## amorphous phase of In-Ga-Zn-O with 5:1:3 cation stoichiometry, Zn atom (bonded to 6 O at 1.98 to 2.43 Å), quenched, defect-free, sample ID 1
r2SCAN with semicore states results
remark: such values missed their lab check; a learned potential made the glass
zinc-67 quadrupolar coupling C_Q: -8.3 MHz

## indium zinc oxide (amorphous, 1 In per 1 Zn), Zn atom (bonded to 5 O at 1.93 to 2.27 Å), quenched, defect-free, sample ID 3
HSE06 on r2SCAN geometries results
remark: such values missed their lab check; a learned potential made the glass
zinc-67 quadrupolar coupling C_Q: -10.4 MHz